Computed values

Compound	Symmetry	System	Method	Result
BaPtIn2	Cmcm	-	r2SCAN meta-GGA	net moment 0.00 μB per atom
Ba2 O5 S1	C2/m	(20$\bar{1}$) facet	r2SCAN meta-GGA	surface energy 0.34 J/m²
N2 S1 Zr2	P$\bar{3}$m1	-	AFQMC on cohesion (with the RPA's size correction)	cohesive energy by AFQMC 6.98 eV per atom; share of the cohesive energy that comes from correlation 39 %
Os1 Ti3	Fm$\bar{3}$m	-	the RPA on formation and cohesion (on r2SCAN's orbitals)	cohesive energy by the RPA 5.87 eV per atom